Computed values

Compound	System	Method	Remark	Result
uncovered (110) face of tantalum	surface Ta atom (bonded to H and 10 Ta, and to 2 Si of the adsorbate; 0.1 Å above the adsorbate-free surface's top heavy atom) beside reacted trisilylamine (split into H3NSi3 (on Ta) and 6 × H (on Ta)), surface coverage 0.81 nm⁻²	r²SCAN ΔSCF on r²SCAN+rVV10 geometries	its lab check passed, but had no case like this; other products may be lower	binding energy of the Ta 4f7/2 photoemission line (zero at the Fermi level, calibrated using one measured line) 21.98 eV; Ta 4f7/2 binding energy shift relative to the substrate peak 0.42 eV; initial-state Ta 4f7/2 chemical shift referenced to the substrate signal 0.41 eV; ΔBE_final(Ta 4f7/2) vs. substrate peak 0.01 eV
clean, distorted cubic TaN(100) surface	surface Ta atom (bonded to H and 5 N; 0.6 Å below the adsorbate-free surface's top heavy atom; one of 3 alike) beside reacted SiH3Cl (split into SiH2 (on N and Ta), H (on Ta) and Cl (on Ta)), surface coverage 0.65 nm⁻²	r²SCAN ΔSCF on r²SCAN+rVV10 geometries	its lab check passed, but had no case like this; the thin slab distorts; the surface is metastable, as it has a lower form; the slab is probably too thin, so it may be 0.4 eV off; its calibration, in a metal, may not carry over; other products may be lower	binding energy of the Ta 4f7/2 photoemission line (zero at the Fermi level, calibrated using one measured line) 23.76 eV
am-Ta2O5 with a surface OH concentration of 4.7 per nm²	surface Ta atom (bonded to 6 O; 3.8 Å below the adsorbate-free surface's top heavy atom) beside the adsorbed product of the step O-H* + O-Ta(NtBu)(NEt2)2* → (O)2Ta(NtBu)(NEt2)* + HNEt2 (earlier: Ta(NtBu)(NEt2)3 binds at O-H and loses NEt2 as HNEt2), surface coverage 0.79 nm⁻²	PBEsol ΔSCF on r²SCAN+rVV10 geometries	its lab check passed, but had no case like this; one small patch, and a learned potential made the glass; the surface is metastable, as it has a lower form; its calibration, in a metal, may not carry over; the product may have lower forms; less sure for a transition metal in a compound	binding energy Eb of the tantalum 4f7/2 level with respect to the vacuum level of the surface without adsorbates (calibrated to one measured line) 30.41 eV